First-principles data

optB88-vdW//rev-vdW-DF2 gives CHC(C)O adsorbed on Ru(10-15) (remark: the same calculation in rev-vdW-DF2 missed its lab check) a formation energy relative to CH4(g), H2O(g) and H2(g) of 3.20 eV.